- alpha-quartz SiO2 (space group P3221), C on Si's site next to interstitial Li, charge -1, C1 symmetry: RPBE at r2SCAN's lattice average distance between the defect C atom and 2 neighboring O atoms 1.355 Å
- monoclinic ZrO₂, carbon substitutional on oxygen, charge +3, at a 3-fold site of O, C1 symmetry: PBEsol at r2SCAN's lattice average distance between the defect C atom and 2 neighboring O atoms 1.385 Å